## Ba2SrZn (P4/mmm)
PBEsol results
formation energy: -0.08 eV per atom

## ZrAgZn4 (F-43m, no. 216)
r2SCAN results
computed electronic band gap: 0.00 eV